Simulation summary

CGeSi2 (P-4m2) by GGA-PBEsol -> volume 15.2 Å³/atom